Simulation summary

At the rev-vdW-DF2 level, the band of the O-H stretch of weakly hydrogen-bonded OH bonded to Si (the lower in wavenumber of 2 such; one mode per cell) at the reacting site after the step O-Ru(C5H5)* + H2O + H2O → O-Ru(OH)* + CpH + H2O (earlier: RuCp2 binds at O-H and loses Cp as CpH) on hydroxylated (101) face of α-cristobalite SiO2 with 4.9 OH nm⁻² present as single silanols (1.6 nm² cell) (remark: such values missed their lab check in r2SCAN+rVV10; the product may have lower forms) shows a harmonic wavenumber of 3552 cm-1.
At the PBEsol on HSE06 geometries level, Mg on Ga's site next to Zn on Ga's site in wurtzite GaN (space group P63mc) (charge -1, spin 1/2, about C1 symmetry) shows a net spin on all the Ga atoms of 0.01 electrons, a net spin on all the Mg atoms of 0.01 electrons, a net spin on all the N atoms of 0.94 electrons and a net spin on all the Zn atoms of 0.05 electrons.
At the r2SCAN on r2SCAN+rVV10 geometries level, the reaction B-O + HCl → B-Cl + H-O of one molecule with one B-O bond in borosilicate glass with four B to 15 Si (modelled as Si30B8O72) (at one 1.36 Å bond picked as typical, with the attacked B bonded to 3 O, and the leaving O to 1 B and 1 Si at an angle of 143° to the bond) (remark: not checked against measurements; the glass is a bond-switching model) shows an energy of the molecule beside the bond before it reacts (relative to the free gas and the empty glass) of 0.16 eV.
According to DD-r2SCAN, the (Va_Si–O_i) defect complex in 4H-CSi (space group P63mc) (on the quasi-cubic site of Si, net spin 1 μB at charge -1 and 0 μB at charge -2, in a metastable form at charge -1) (remark: the same atoms are lower as another defect; such barriers missed their lab check, and real ones can be far lower) has a classical capture barrier from the configuration-coordinate curves (electron capture at charge -1) of 0.07 eV and a Marcus capture barrier (electron capture at charge -1) of 0.05 eV.
According to HSE, the (Ca_Al–N_O) defect complex in alpha-Al2O3 (in its lowest form at each charge) (remark: the pair may not be bound; not checked against measurements) has a lowest principal value of the elastic dipole (positive if it expands the crystal) (charge -2, Fermi level at the valence band top) of 10.9 eV, a middle principal value of the elastic dipole (positive if it expands the crystal) (charge -2, Fermi level at the valence band top) of 36.1 eV and a highest principal value of the elastic dipole (positive if it expands the crystal) (charge -2, Fermi level at the valence band top) of 37.0 eV.
According to r2SCAN+rVV10, antipolar orthorhombic (Pbca) Hf0.5Zr0.5O2 with Sr on 6.25% of the cation sites and compensating vacancies on 3.12% of the O sites (clamped to the polar phase's (111) plane at +2% biaxial strain, in its own lowest orientation, one quasi-random Hf15Zr15Sr2O62 cell) (remark: not checked against measurements) has an energy relative to the polar Pca21 film of -15.7 meV per formula unit.
According to r²SCAN, AlCo (space group Pm-3m) (under a constant hydrostatic pressure of 4 GPa, in shear on (110) along [001], other stresses relaxed, stress and strain counted from the hydrostatic state) (remark: run without spin, though a magnetic state lies lower at the highest stress) has a true shear stress (at 21% shear strain) of 26.0 GPa, a true shear stress (at 24.5% shear strain) of 27.4 GPa, a true shear stress (at 28% shear strain) of 27.9 GPa, a true shear stress (at 31.5% shear strain) of 27.5 GPa and a true shear stress (at 35% shear strain) of 26.6 GPa.
At the PBEsol on HSE06 geometries level, Sc on Hf's site next to Ta on Hf's site in monoclinic HfO2 (space group P21/c) (charge -1, spin 1/2, about C1 symmetry, nucleus: O with 1 Ta at 2.02 Å and 2 Hf at 2.07 to 2.12 Å, 2.02 Å from the atom with the most spin) (remark: the sign means little, as η is near 1) shows a quadrupole coupling eQVzz/h of ¹⁷O of -1.42 MHz.
At the rev-vdW-DF2 level, Cp ligand loss from Al(CH3CH(CH2)CH3)2(Cp)* to give Al(CH3CH(CH2)CH3)2* and adsorbed Cp on the Al/Ru-terminated (110) surface of RuAl (remark: this method puts whole depositions too far uphill; an adsorbate's ring lies on the surface, and has nearly left its metal) shows a reaction energy (each species adsorbed separately) of -0.26 eV.
According to r²SCAN, (0001) cleavage through a layer of substitutional W on Ru sites in Ru (space group P63/mmc) (3.95 W per nm² or 1 per 4 primitive cells of the plane, neutral cell, cut between atomic planes 2.13 Å apart) (remark: not checked against measurements) has a change in the rigid work of separation per W atom (from the pure crystal's) of 0.22 eV, a peak traction (in rigid separation) of 40.6 GPa and a relative change in the peak traction (from the pure crystal's) of 2.6 %.
According to HISS, a silicon dangling bond bonded to three N with P substituted for the silicon atom, near the interface of Si3N4 on the polar faces of Al0.25Ga0.75N (5.1 Å into the amorphous Si3N4 from interface 2, the N face, (000-1), of Al0.25Ga0.75N against Si3N4) (remark: one site in one model; shallow levels aren't counted; the defect moves or rebonds away from this site) has a stable charge with the Fermi level at the VBM of Al0.25Ga0.75N of 2 e and a stable charge with the Fermi level at the CBM of Al0.25Ga0.75N of -2 e.
According to BEEF-vdW on rev-vdW-DF2 geometries, an ordered monolayer of the alkyne C8H6 (R-C≡CH → RCC* + ½ H2, R = phenyl) on bare TiN(100) (3.74 molecules per nm², 1 per cell) (remark: not checked against measurements) has a reaction energy per molecule (from the uncoated surface and the gas, negative if favourable) of -0.45 eV and a work function of the uncoated surface of 3.15 eV.
At the rev-vdW-DF2 level, MoI on Si-precovered (11.8 nm⁻²), Si-terminated Mo3Si(110) (1.35 nm² cell) (remark: the surface itself rearranges) shows a net Bader charge on the adsorbate of 0.01 e, a work function change on adsorption of 0.30 eV and a highest harmonic wavenumber of the adsorbate of 216 cm-1.
At the r2SCAN+rVV10 level, a free-standing (101) film of 6 cation layers cut from tetragonal (P42/nmc) ZrO2 (indexed on a 3.6 × 3.6 × 5.2 Å cell, bare, doped with 1 Mg for Zr and 1 O vacancy per 45 Å² cell, dopants in the middle layers) (remark: not checked against measurements; the doped film is only metastable; the k-mesh can miss a band edge) shows an ionisation energy (face with the higher vacuum level) of 7.16 eV, an ionisation energy (face with the lower vacuum level) of 6.81 eV, an electron affinity (face with the higher vacuum level) of 2.95 eV, an electron affinity (face with the lower vacuum level) of 2.60 eV and a computed band gap (counting any surface states) of 4.21 eV.
At the PW6B95-D3(BJ)//ωB97X-D3(BJ) (ωB97X-V for some structures) level, the product complex of the gas-phase protolysis Co(CH2CHCH2)(CO)3 + CH3CH(CH3)OH → Co(CH3CH(CH3)O)(CO)3 + CH3CHCH2 (singlet) (remark: not checked against measurements) shows an enthalpy at 298 K relative to the separated reactants of 23.5 kJ/mol.
At the r2SCAN on HSE06 geometries level, the point defect Va_Zr in O4SiZr (space group I41/amd) (charge -1, spin 1/2, about C1 symmetry, nucleus: Si with 4 O at 1.61 to 1.70 Å, 1.7 Å from the atom with the most spin) (remark: this charge is never the stable one; the state is in doubt) shows a net spin on the atom (in its Voronoi cell) of -0.008 electrons.
According to r2SCAN molecular dynamics, the recoil ejection of Pt from the surface of bare Pt(111) surface (kick 25° from the outward normal at a random open azimuth to the Pt atom, which has 9 Pt-Pt bonds to the surface and is outermost, 0.80 nm² cell at 0 K, one trajectory after a recoil of 10.52 eV) has a gain in potential energy (at 19.34 fs) of 0.71 eV, a gain in potential energy (at 37.03 fs) of 1.59 eV, a gain in potential energy (at 55.63 fs) of 2.46 eV, a gain in potential energy (at 75.39 fs) of 3.43 eV, a gain in potential energy (at 100.47 fs) of 4.59 eV and a gain in potential energy (at 128.18 fs) of 5.52 eV.
According to GGA-PBEsol, anti-site disordering in Al3Ni2 (space group P-3m1) (long-range order parameter 0.50, where 1 is ordered and 0 random) (remark: the lattice partly rebuilt itself on relaxing; not fully relaxed) has a shortest distance from Ni to the nearest Ni of 2.34 Å, a shortest distance from Ni to the nearest Al of 2.25 Å and a shortest distance from Al to the nearest Al of 2.47 Å.
According to r2SCAN+rVV10, GaS (space group P63/mmc) (β-GaS-type structure, in tension along [0001], other stresses relaxed) (remark: the structure may change to another form before the highest stress) has a volume change (at 4.4% tensile strain) of 4.0 %, a volume change (at 5% tensile strain) of 4.6 %, a volume change (at 5.6% tensile strain) of 5.2 %, a volume change (at 6.2% tensile strain) of 5.8 %, a volume change (at 6.7% tensile strain) of 6.3 % and a volume change (at 7.5% tensile strain) of 7.0 %.
At the optB86b-vdW on r2SCAN geometries level, Pd on C's site in TiC (space group Fm-3m) (rich limits set by the pure elements or spontaneous vacancies, ignoring other compounds) (remark: not checked against measurements) shows a solution energy (Ti-rich, Pd from bulk Pd) of 3.59 eV and a solution energy (C-rich, Pd from bulk Pd) of 4.45 eV.
At the HSE06-D3(BJ)//r2SCAN+rVV10 level, the ligand transfer Cl* + Hacac → acac* + HCl, which hands acac to the added Co atom (originally bonded to 4 Cl) on (10-14) CoCl2 with one additional CoCl2 unit (1.49 nm² cell) (remark: r2SCAN+rVV10 missed its lab check on barriers; a higher saddle may lie on the way) shows an activation barrier (from the adsorbed state) of 0.78 eV, a transition-state energy (relative to the separated reactants) of -0.67 eV, a reverse barrier (from the adsorbed products) of 0.26 eV and an overall barrier (largest rise from any state to a later one, desorption included) of 0.84 eV.
At the r²SCAN level, the (Ga_Si–Se_Si) defect complex in diamond cubic Si (space group Fd-3m) (in its lowest form at each charge) shows a relaxation volume (charge +1, Fermi level at the valence band top) of 8.0 Å³, a relaxation volume (charge +1, Fermi level at the conduction band bottom) of 5.2 Å³, a slope of the formation energy with tensile biaxial strain in the (001) plane (charge +1, Fermi level at the valence band top) of -61 meV/% and a slope of the formation energy with tensile strain under uniaxial stress along [110] (charge +1, Fermi level at the valence band top) of -29 meV/%.
According to r2SCAN+rVV10, PH3 adsorbed on bare Nb(110) (coverage 0.81 per nm², intact) (remark: partly dissociated, with a bond stretched by over 18%; at best metastable, as a reacted form is lower in r2SCAN+rVV10) has a net Bader charge on the adsorbate of -0.94 e and a work function change on adsorption of -0.22 eV.
At the HSE06 ΔSCF level, a C atom (bonded to 1 H at 1.09 Å and 3 Si at 1.86 Å; bonded to the added H; 2.2 Å into the 4H-SiC from the interface) at a Si vacancy with added 2 H (charge -2; 2.2 Å into the 4H-SiC from the interface) in a stack of SiO2 on 4H-SiC(11-20) (remark: atoms' shifts narrowly missed their lab check; one small model of the interface) shows a core-level C 1s binding-energy shift (relative to the mean line inside the 4H-SiC without the defect) of -1.17 eV.
According to harmonic transition-state theory on optB88-vdW//rev-vdW-DF2, HI* → H* + I* on CH2CHCH2-precovered Mo(110) (2.7 CH2CHCH2/nm²) (1.12 nm² cell) (remark: the same calculation in rev-vdW-DF2 missed its lab check on clean surfaces' barriers) has a log10 of the forward rate constant in s⁻¹ (200 °C) of 10.0, a log10 of the forward rate constant in s⁻¹ (300 °C) of 10.6, a log10 of the forward rate constant in s⁻¹ (400 °C) of 10.9 and a log10 of the backward rate constant in s⁻¹ (300 °C, per site at unit coverages) of -10.4.
At the LAK on r2SCAN geometries level, an O atom (bonded to 1 In, 1 Ga and 1 Zn; to 1 In, 1 Ga and 2 Zn without the defect; 2.25 Å from the defect) at an O vacancy (charge +2; the missing O was bonded to 1 In, 1 Ga and 2 Zn; nearest metals Zn at 1.5 Å, Ga at 2.3 Å, In at 2.4 Å, Ga at 3.2 Å and Zn at 3.3 Å) in amorphous InGaZnO4 of low density (5.53 g/cm³) (remark: such values missed their lab check; a learned potential made the glass) shows a quadrupole coupling C_Q of ¹⁷O of 3.55 MHz.
According to one-shot HSE06 on r2SCAN+rVV10 orbitals and geometries, a free-standing (001) film of 6 cation layers cut from polar orthorhombic (Pca21) Hf0.5Zr0.5O2 (polar axis c, Hf and Zr in alternate planes, 1×2 cell, with 2 × (OH⁻ added on the positive face and H⁺ added on the negative face), doped with 1 Ba for Hf and 1 O vacancy per 53 Å² cell, dopants in the outermost cation layer at the polarization's negative face) (remark: the same calculation in r2SCAN+rVV10 missed its lab check; includes a rearrangement of a face with the dopants in the middle) has a segregation energy from the film's middle (negative if favorable) of -2.421 eV per Ba.
At the DD-RSH-CAM level, the point defect Ti_Ge in ordered GeSe0.25S0.75 (space group P-1) (an ordered alloy, on the 2i site with 3 S neighbours at a mean 2.44 Å) (remark: this charge state isn't settled) shows a distance from the Ti atom to its nearest neighbour, S (charge +1) of 2.41 Å, a displacement of the Ti atom from the lattice site (charge +1) of 0.61 Å, a distance from the Ti atom to its nearest neighbour, S (charge 0) of 2.53 Å, a displacement of the Ti atom from the lattice site (charge 0) of 0.60 Å, a distance from the Ti atom to its nearest neighbour, S (charge -2) of 2.50 Å and a displacement of the Ti atom from the lattice site (charge -2) of 0.72 Å.
At the rev-vdW-DF2 level, the band of the O-H stretch of weakly hydrogen-bonded OH bonded to Al (4 modes per cell) at the reacting site before the step O-H* + MoO2Cl2 → O-MoO2Cl* + HCl on AlN(10-10), with one OH on each top Al and one H on each top N (0.9 nm² cell) shows a harmonic wavenumber (intensity-weighted mean) of 3619 cm-1.
At the HSE06 on r2SCAN geometries level, a Zn atom (bonded to 4 O; 3.67 Å from the defect) at an O vacancy holding one H (charge +1; as H on metal; the missing O was bonded to 4 Zn; nearest metals Zn at 1.8 Å, Zn at 1.8 Å, Zn at 2.0 Å, Zn at 2.4 Å and Zn at 3.1 Å) in amorphous InZnO_x (In/Zn = 1/2) (remark: such values missed their lab check; a learned potential made the glass) shows a quadrupole coupling C_Q of ⁶⁷Zn of -12.8 MHz.
According to rev-vdW-DF2, the band of the skeletal bend at N bonded to two C and two Ir (mixed with the skeletal bend at Ir bonded to 9 Ir and N; the 3rd highest in wavenumber of 3 such; one mode per cell) at the reacting site before the step NMe2* + H* → HNMe2 (earlier: HNMe2 dissociates at a bond to H) on bare Ir(111) surface (1.0 nm² cell) (remark: not checked against measurements) has an infrared intensity (per cell, field normal to the surface) of 0.0 km/mol.
According to r2SCAN ΔSCF on r2SCAN+rVV10 geometries, an N atom (bonded to 3 H, and to Zr of the surface; donating an H bond to O) of intact adsorbed NH3 on OH-terminated m-ZrO2(-111) (4.5 bridging OH nm⁻²) (coverage 0.75 per nm²) (remark: its lab check passed, but had no case like this; a bond of the surface opens) has a core-level N 1s binding energy (from the vacuum level of the adsorbate-free surface, calibrated to one measured line) of 404.36 eV.